First-principles data

DFT (PBE) predicts that monoclinic B2C2La (C2/m, no. 12) has a cell parameter a of 7.639 Å, a lattice parameter b of 7.639 Å and a lattice constant c of 3.983 Å.
DFT-LDA predicts that a Si-for-Ga substitution (Si_{Ga}) in rhombohedral Al2GaO6Sc (R3, no. 146) (1/4 substitution) has a cell parameter a of 4.928 Å, a lattice constant c of 13.24 Å, a doped-site bond distance d_avg, averaged over the 6 nearest neighbours of 1.842 Å and a change in average atomic volume of -0.691 %.
DFT (PBEsol) gives rutile GeO2 (P42/mnm, no. 136) a cell parameter a of 4.425 Å and a lattice constant c of 2.887 Å. Measurements on GeO2 (P42/mnm) find a = 4.396, c = 2.863 Å (tetragonal).
DFT (PBEsol) gives a Hg-for-In substitution (Hg_{In}) (next to 1 As and 3 Sb) in CuPt-ordered AsIn2Sb (1/14 substitution) a cell parameter a of 4.433 Å, a lattice constant c of 22.05 Å, a doped-site bond distance d_avg, averaged over the 4 nearest neighbours of 2.712 Å and a change in average atomic volume of -0.461 %.